Crystal & Symmetry & Functional & Electron mass parallel to the a-axis [m_e] & c-axis electron effective mass [m_e] & Electron m* (∥ b) [m_e] \\
\hline
KNa$_{2}$AgCl$_{4}$ & #63 & r2SCAN+rVV10 & 0.44 & 0.51 & 0.52 \\